Within harmonic transition-state theory on r2SCAN+rVV10//rev-vdW-DF2, the surface reaction C2H4_ads → CH2CH_ads + H_ads on single-crystal Mo(110) (remark: the same calculation in rev-vdW-DF2 missed its lab check on barriers) is found to have a log10 of the forward rate constant in s⁻¹ (200 °C) of 9.5, a log10 of the forward rate constant in s⁻¹ (300 °C) of 10.2, a log10 of the forward rate constant in s⁻¹ (400 °C) of 10.7, a log10 of the backward rate constant in s⁻¹ (300 °C, per site at unit coverages) of 4.4 and a log10 of the reaction probability per collision from the gas (300 °C) of 0.0.
the conversion of adsorbed CH3C(C)C(C)CH3 and adsorbed oxygen into adsorbed CH3C(C)C(C)CH2 and adsorbed OH on Ru(10-11) was studied in harmonic transition-state theory on rev-vdW-DF2 (remark: this method missed its lab check on barriers), where its log10 of the forward rate constant in s⁻¹ (200 °C, per site at unit coverages) equals 1.9, its log10 of the forward rate constant in s⁻¹ (300 °C, per site at unit coverages) equals 3.7, its log10 of the forward rate constant in s⁻¹ (400 °C, per site at unit coverages) equals 5.0 and its log10 of the backward rate constant in s⁻¹ (300 °C, per site at unit coverages) equals 9.6.